First-principles data

According to DFT-PBE, Tl replacing Cd (Tl(Cd)) in CdSnS3 [R-3] (on 1 of 6 sublattice sites) has a substitution energy of 1.1 eV.

At the DFT-PBEsol level, WGeSi [Ibam] shows a volume of 14 Å³/atom.

According to EAM (force field), the (111) surface of Pt3Au [Pm-3m] (4.6 Å film) has a surface energy of 1.7 J/m2.

At the DFT-PBE level, the (001) facet of orthorhombic cadmium metastannate (5.5 Å thick film) (remark: doubtful: it includes the strain energy of another functional's geometry) shows a surface energy of 0.9 J/m2.